formula & symmetry & functional & result \\
\hline
tetragonal Mg$_2$AlSi$_3$ & P4/mmm & r2SCAN meta-GGA & solar absorptance of a flat surface 19 %; LSPR quality factor −ε′/ε″ (λ = 250 nm) 2.52; reflectance R at λ = 250 nm 81 %; T$_{vis}$ (daylight, 10 nm thick film) 24 % \\
hexagonal PdAs & P6$_3$/mmc & r2SCAN meta-GGA & solar absorptance of a flat surface 28 %; LSPR quality factor −ε′/ε″ (λ = 633 nm) 1.12; reflectance R at λ = 633 nm 73 %; T$_{vis}$ (daylight, 10 nm thick film) 29 %; 633 nm reflectivity contrast between light polarizations 1 points; principal plasma energy ratio ħω_p,mid/ħω_p,max 0.88 \\
rhombohedral Pd$_{15}$P$_2$ & R-3 & r2SCAN meta-GGA & solar absorptance of a flat surface 37 %; LSPR quality factor −ε′/ε″ (λ = 633 nm) 0.40; reflectance R at λ = 633 nm 65 %; T$_{vis}$ (daylight, 10 nm thick film) 23 %; 633 nm reflectivity contrast between light polarizations 2 points; principal plasma energy ratio ħω_p,mid/ħω_p,max 1 \\
cubic MgCu$_4$In & F-43m & r2SCAN meta-GGA & solar absorptance of a flat surface 30 %; LSPR quality factor −ε′/ε″ (λ = 633 nm) 0.05; reflectance R at λ = 633 nm 61 %; T$_{vis}$ (daylight, 10 nm thick film) 18 %; 633 nm reflectivity contrast between light polarizations 0 points; imaginary part of the interband dielectric function averaged over 800–2500 nm 22.5 \\
orthorhombic LiMg$_2$In$_2$ & Cmmm & r2SCAN meta-GGA & solar absorptance of a flat surface 20 %; LSPR quality factor −ε′/ε″ (λ = 300 nm) 2.30; reflectance R at λ = 300 nm 78 %; T$_{vis}$ (daylight, 10 nm thick film) 19 %; 300 nm reflectivity contrast between light polarizations 8 points; principal plasma energy ratio ħω_p,mid/ħω_p,max 0.94 \\
Zn8BN & P3m1 & r2SCAN meta-GGA & solar absorptance of a flat surface 30 %; LSPR quality factor −ε′/ε″ (λ = 532 nm) 0.17; reflectance R at λ = 532 nm 62 %; T$_{vis}$ (daylight, 10 nm thick film) 25 %; 532 nm reflectivity contrast between light polarizations 9 points; principal plasma energy ratio ħω_p,mid/ħω_p,max 1 \\
monoclinic niobium triselenide & P2$_1$/m & r2SCAN meta-GGA & solar absorptance of a flat surface 57 %; T$_{vis}$ (daylight, 200 nm thick film) 1 %; reflectance R at λ = 633 nm 40 %; LSPR quality factor −ε′/ε″ (λ = 633 nm) 0.00; 633 nm reflectivity contrast between light polarizations 34 points \\
tetragonal Nb$_5$Sb$_4$ & I4/m & r2SCAN meta-GGA & solar absorptance of a flat surface 47 %; T$_{vis}$ (daylight, 200 nm thick film) 0.0 % \\
maslovite (BiPtTe) & - & r2SCAN+rVV10 & solar absorptance of a flat surface 45 %; LSPR quality factor −ε′/ε″ (λ = 250 nm) 0.44; principal plasma energy ratio ħω_p,mid/ħω_p,max 1 \\
hexagonal Mg$_6$Ga$_2$Ge & P-62m & r2SCAN meta-GGA & solar absorptance of a flat surface 34 %; LSPR quality factor −ε′/ε″ (λ = 300 nm) 1.71; reflectance R at λ = 300 nm 75 %; T$_{vis}$ (daylight, 10 nm thick film) 12 %; 300 nm reflectivity contrast between light polarizations 0 points; principal plasma energy ratio ħω_p,mid/ħω_p,max 0.67 \\
PtInGa & F-43m & r2SCAN meta-GGA & solar absorptance of a flat surface 24 %; LSPR quality factor −ε′/ε″ (λ = 633 nm) 2.15; reflectance R at λ = 633 nm 80 %; T$_{vis}$ (daylight, 10 nm thick film) 51 %; 633 nm reflectivity contrast between light polarizations 0 points \\
orthorhombic AcBiI & Cmcm & r2SCAN+rVV10 & solar absorptance of a flat surface 62 %; LSPR quality factor −ε′/ε″ (λ = 633 nm) 0.00; reflectance R at λ = 633 nm 35 % \\
tetragonal SrTl$_2$Pb & P4/mmm & r2SCAN meta-GGA & solar absorptance of a flat surface 19 %; LSPR quality factor −ε′/ε″ (λ = 532 nm) 1.75; reflectance R at λ = 532 nm 79 %; T$_{vis}$ (daylight, 10 nm thick film) 28 %; 532 nm reflectivity contrast between light polarizations 2 points \\
hexagonal Sc$_2$WAlC$_2$ & P6$_3$/mmc & r2SCAN meta-GGA & solar absorptance of a flat surface 44 %; LSPR quality factor −ε′/ε″ (λ = 633 nm) 0.00; reflectance R at λ = 633 nm 49 %; 633 nm reflectivity contrast between light polarizations 3 points; principal plasma energy ratio ħω_p,mid/ħω_p,max 1 \\
rhombohedral LuBr & R-3m & r2SCAN+rVV10 & solar absorptance of a flat surface 74 %; LSPR quality factor −ε′/ε″ (λ = 633 nm) 0.00; reflectance R at λ = 633 nm 23 %; daylight transmission through a film of thickness 10 nm 57 % \\
tetragonal zirconium diantimonide & P4/nmm & r2SCAN+rVV10 & solar absorptance of a flat surface 46 %; LSPR quality factor −ε′/ε″ (λ = 633 nm) 0.00; reflectance R at λ = 633 nm 59 % \\
tetragonal SrMgSbAs & P4/nmm & r2SCAN meta-GGA & solar absorptance of a flat surface 53 %; LSPR quality factor −ε′/ε″ (λ = 555 nm) 0.00; reflectance R at λ = 555 nm 18 %; T$_{vis}$ (daylight, 10 nm thick film) 74 %; 555 nm reflectivity contrast between light polarizations 18 points; principal plasma energy ratio ħω_p,mid/ħω_p,max 1 \\
tetragonal LiCo$_2$P$_2$ & I4/mmm & r2SCAN meta-GGA & solar absorptance of a flat surface 46 %; LSPR quality factor −ε′/ε″ (λ = 633 nm) 0.32; reflectance R at λ = 633 nm 61 % \\
cubic Sc$_2$Rh$_6$C & Fm-3m & r2SCAN meta-GGA & solar absorptance of a flat surface 41 %; LSPR quality factor −ε′/ε″ (λ = 633 nm) 0.00; reflectance R at λ = 633 nm 50 %; T$_{vis}$ (daylight, 10 nm thick film) 19 %; 633 nm reflectivity contrast between light polarizations 0 points; imaginary part of the interband dielectric function averaged over 800–2500 nm 34.8 \\
Sc2PbC & P63/mmc & r2SCAN+rVV10 & solar absorptance of a flat surface 48 %; LSPR quality factor −ε′/ε″ (λ = 633 nm) 0.00; reflectance R at λ = 633 nm 54 %; T$_{vis}$ (daylight, 10 nm thick film) 31 %; 633 nm reflectivity contrast between light polarizations 20 points \\
TlBi2 & P6/mmm & r2SCAN meta-GGA & solar absorptance of a flat surface 25 %; LSPR quality factor −ε′/ε″ (λ = 250 nm) 1.33; reflectance R at λ = 250 nm 67 %; T$_{vis}$ (daylight, 10 nm thick film) 28 %; 250 nm reflectivity contrast between light polarizations 0 points \\
cubic PtInSn & F-43m & r2SCAN meta-GGA & solar absorptance of a flat surface 35 %; LSPR quality factor −ε′/ε″ (λ = 633 nm) 0.09; reflectance R at λ = 633 nm 48 %; T$_{vis}$ (daylight, 10 nm thick film) 27 %; 633 nm reflectivity contrast between light polarizations 0 points; principal plasma energy ratio ħω_p,mid/ħω_p,max 1 \\
CaMg7B2 & P3m1 & r2SCAN meta-GGA & solar absorptance of a flat surface 15 %; LSPR quality factor −ε′/ε″ (λ = 633 nm) 2.27; reflectance R at λ = 633 nm 87 %; T$_{vis}$ (daylight, 10 nm thick film) 28 %; 633 nm reflectivity contrast between light polarizations 6 points \\
cubic PdZnAs & F-43m & r2SCAN meta-GGA & solar absorptance of a flat surface 42 %; LSPR quality factor −ε′/ε″ (λ = 633 nm) 0.00; reflectance R at λ = 633 nm 40 %; T$_{vis}$ (daylight, 10 nm thick film) 35 %; 633 nm reflectivity contrast between light polarizations 0 points; principal plasma energy ratio ħω_p,mid/ħω_p,max 1 \\